{"formula": "clean Mo(110)", "case": "Mo atom (in ClMo; bonded to Cl, and to 4 Mo of the surface) of reacted MoCl5 (split into ClMo (on Mo) and 4 × Cl (on Mo)), at a coverage of 0.89/nm²", "xc": "RPBE ΔSCF on r²SCAN+rVV10 geometries", "remark": "its lab check passed, but had no case like this; other products may be lower; less sure for a transition metal in a compound", "core-level Mo 3d5/2 binding energy (from the Fermi level, calibrated to one measured line) [eV]": 227.34, "core-level Mo 3d5/2 binding-energy shift (relative to the substrate's own line) [eV]": -0.55}